First-principles data

LDA+SOC run on 1T-HfSe2, at 3 GPa finished: volume = 22 Å³ per atom
HSE06 run on RbLiZnF6 [#149] finished: volume = 16 Å³ per atom
PBEsol run on Cs3RbPb4Br12 [#6] finished: volume = 36 Å³ per atom
r2SCAN run on Rh2PdAl3 [#123] finished: volume = 14 Å³ per atom
LDA run on WGa [Cmcm] finished: volume = 15 Å³ per atom
PET-OMat-S+D3(BJ) (machine-learned potential) run on Mg2Cd3Se5 [#119], +0.5% biaxial strain in the (001) plane finished: volume = 28 Å³ per atom
LDA run on SnCuP [P-62m] finished: volume = 17 Å³ per atom
SevenNet-0 (machine-learned potential) run on Pd4AuSn [#12], -1.5% uniaxial strain along [001] finished: volume = 17 Å³ per atom
r2SCAN run on La2CrCoO6 [#148] finished: volume = 12 Å³ per atom
MACE-MPA-0 (machine-learned potential) run on Pb3CdSn2Te6 [Amm2] finished: volume = 34 Å³ per atom
r2SCAN run on CaScTiPt2 [#119] finished: volume = 21 Å³ per atom
LDA run on VW [#221] finished: volume = 14 Å³ per atom